Computed values

According to HSE06 hybrid DFT, the (110) surface of Cd3ZnO4 (Pmn21) (ending in Cd over O and Cd, from the bulk band edges) has an ionization energy of 6.3 eV.
At the r2SCAN with HSE06 band edges level, N vacancy in Sr3Co(CN)3 (P63/m) (in the growth that favours it most) shows a formation energy with Fermi level at valence band top (charge +1) of 0.91 eV, a formation energy with Fermi level at valence band top (charge 0) of 1.50 eV, a formation energy with Fermi level at valence band top (charge -1) of 2.75 eV and a formation energy with Fermi level at valence band top (charge -2) of 4.39 eV.
At the HSE06 hybrid DFT level, Al incorporated on the Mg sublattice (Al$_{Mg}$) in MgCdTe$_2$ (Cm, monoclinic) (site 2a: 0 0 0) shows a transition level above valence band (+1/0) of 2.36 eV and a transition level below conduction band (+1/0) of 0.03 eV.
At the r2SCAN+U level, the (010) surface of Hf$_2$MoO$_6$ (P$\bar{1}$, triclinic) (terminated by Hf over O) shows a filled surface states above valence top of 0.93 eV and a tensile surface stress averaged over directions of 0.5 N/m.
At the r2SCAN+rVV10 with HSE06 band edges level, N incorporated on the Se sublattice (N$_{Se}$) in Sn$_3$TeSe$_8$ (R$\bar{3}$m, rhombohedral) (18h site at (0.16, 0.84, 0.08), under the most favorable growth conditions for the defect) (remark: further charges may be stable) shows a formation energy with Fermi level at valence band top (charge +3) of 3.79 eV and a formation energy with Fermi level at valence band top (charge -1) of 3.65 eV.
At the r2SCAN+U level, a statistically disordered mixed crystal of LuNi$_x$Fe$_{1-x}$O$_3$ (x = 0.5) (Pnma, orthorhombic) shows a mixing energy of 16.9 meV/atom, an interaction parameter of 0.337 eV per shared site, a net spin moment of 0.60 μB/atom, a density of 8.73 g/cm³ and a volume above Vegard's law of 0.4 %.
At the HSE06 hybrid DFT level, Ni on Cu's site in CuNiSbS3 (P212121) shows a transition level above valence band (+1/0) of 0.76 eV and a transition level below conduction band (+1/0) of 0.66 eV.
At the r2SCAN meta-GGA level, the (001) surface of Zr2CoH5 (P4/ncc) (ending in CoH (out of CoH2) over 4 H) shows a moment within spheres of topmost atoms (Co) of 1.32 μB.
According to r2SCAN meta-GGA, the (101) surface of NdMn2Si2 (I4/mmm) (ending in half a plane of Nd over Mn) (remark: 4f moments left out) has a moment within spheres of topmost atoms (Mn) of 3.68 μB.
According to HSE06 hybrid DFT, Li incorporated on the Zn sublattice (Li$_{Zn}$) in wurtz-stannite Ag$_2$ZnSiS$_4$ has a transition level above valence band (0/-1) of 0.18 eV and a transition level below conduction band (0/-1) of 2.36 eV.
At the r2SCAN+rVV10 level, a neutral missing Th atom (v$_{Th}$) in Th$_8$Tc$_3$Te$_4$S (R$\bar{3}$m, rhombohedral) (Wyck. 18h, x/a = 0.16, y/b = 0.84, z/c = 0.1, Th-rich chemical potentials) shows a formation energy of 3.0 eV.
At the r2SCAN+rVV10 with HSE06 band edges level, Se incorporated on the Br sublattice (Se$_{Br}$) in CsNiCl3-type CsCdBr$_3$ (growth conditions giving the lowest defect formation energy) shows a formation energy with Fermi level in mid gap of 1.04 eV.
According to HSE06 hybrid DFT, the H interstitial (H$_{i}$) in pirquitasite (Ag$_2$ZnSnS$_4$) (I$\bar{4}$, tetragonal) (remark: further charges may be stable) has a transition level above valence band (+1/-1) of 1.60 eV and a transition level below conduction band (+1/-1) of 0.03 eV.
At the r2SCAN meta-GGA level, a neutral Zn vacancy in Sr2ZnO3 (Pnma) (Zn-rich) shows a unrelaxed formation energy of 5.81 eV.
According to r2SCAN meta-GGA, the (11$\bar{1}$) surface of Fe$_3$Ga$_4$ (C2/m, monoclinic) (terminated by FeGa over FeGa and Ga and, on the other side, terminated by Fe over FeGa) has a mean surface energy of 1.49 J/m² and a mean tensile surface stress averaged over directions of 0.9 N/m.
According to r2SCAN meta-GGA, the (10$\bar{1}$0) surface of CaGaSn (P6$_3$/mmc, hexagonal) (terminated by 0.5 Ca (out of 2 Ca) over Ga (out of GaSn), Sn (out of GaSn), 1.5 Ca (out of 2 Ca) and GaSn) has a tensile surface stress averaged over directions of 1.0 N/m.
At the r2SCAN with HSE06 band edges level, N incorporated on the O sublattice (N$_{O}$) in KNb$_3$O$_8$ (Cmcm, orthorhombic) (Wyckoff 4c, x = 0, y = 0.28, z = 0.25, in the chemical potential limit that most favors the defect) shows a formation energy with Fermi level at valence band top (charge +1) of 2.00 eV, a formation energy with Fermi level at valence band top (charge 0) of 3.09 eV and a formation energy with Fermi level at valence band top (charge -1) of 4.64 eV.
According to r2SCAN meta-GGA, the (110) surface of rock-salt ScAs (Fm-3m) (ending in half a plane of ScAs over ScAs) has an outer atoms move out from slab middle (Sc) of -0.28 Å and an outer atoms move out from slab middle (As) of 0.02 Å.
At the HSE06 hybrid DFT level, migration of the Ag interstitial in rutile TiO$_2$ (+2 charge state, unpaired electrons: 1) (remark: The test that the top is a first-order saddle didn't settle) shows a migration barrier (along [0 0 1]) of 0.53 eV.
According to r2SCAN with HSE06 band edges, SrSnO$_3$ (Cmcm, orthorhombic) has a p type limit above valence band of 1.07 eV and a n type limit below conduction band of 0.12 eV.
According to HSE06 hybrid DFT, Sm on Ag's site in Ag2Ta4O11 (R-3c) (remark: further charges may be stable; 4f levels left out) has a transition level above valence band (+2/+1) of 4.13 eV, a transition level below conduction band (+2/+1) of 0.00 eV, a transition level above valence band (+1/0) of 4.13 eV and a transition level below conduction band (+1/0) of 0.00 eV.
At the r2SCAN meta-GGA level, a neutral missing Mn atom (v$_{Mn}$) in Mn$_6$Ni$_{16}$P$_7$ (Fm$\bar{3}$m, cubic) (Mn-rich chemical potentials) (remark: ends as Ni on Mn's site beside a vacancy of Ni) shows a formation energy of 1.5 eV.
At the r2SCAN with HSE06 band edges level, Li incorporated on the Be sublattice (Li$_{Be}$) in Be$_4$Te$_3$Se (P$\bar{4}$m2, tetragonal) (at (0, 0.5, 0.61), Wyckoff 2g, synthesis conditions most conducive to this defect) shows a formation energy with Fermi level at valence band top (charge 0) of 1.15 eV and a formation energy with Fermi level at valence band top (charge -1) of 1.25 eV.
At the r2SCAN meta-GGA level, a self-trapped hole (STH) in Li$_3$Zn$_2$SbO$_6$ (C2/m, monoclinic) shows a trapping energy of 0.65 eV, a level above valence band of 1.75 eV, a distortion energy of 1.10 eV and a hopping barrier of 0.23 eV.